| Crystal | Space group | Method | Calculated G0W0+SOC direct band gap [eV] | Calculated Eg,dir − Eg (G0W0+SOC) [eV] |
|---|---|---|---|---|
| rhombohedral ZnAlON | R3m | G0W0 from r²SCAN (with r²SCAN's spin-orbit coupling added) | 4.34 | 0.00 |
| orthorhombic MgSeO4 | Imma | G0W0 from r²SCAN (with r²SCAN's spin-orbit coupling added) | 6.77 | 0.00 |
| trigonal BeMoO4 | P3121 | G0W0 from r²SCAN (with r²SCAN's spin-orbit coupling added) | 6.94 | 0.00 |
| RbGeSbO5 | Pna21 | G0W0 from r²SCAN (with r²SCAN's spin-orbit coupling added) | 5.27 | 0.00 |
| NbO2I | Ama2 | G0W0 from r²SCAN (with r²SCAN's spin-orbit coupling added) | 2.34 | 0.14 |
| Ba2SrAu2Al2O5 | I4/mmm | G0W0 from r²SCAN (with r²SCAN's spin-orbit coupling added) | 1.89 | 0.22 |
| rock-salt MgS | - | G0W0 from r²SCAN | 5.72 | 0.94 |
| monoclinic K4In3AlP4 | Pm | G0W0 from r²SCAN (with r²SCAN's spin-orbit coupling added) | 1.56 | 0.07 |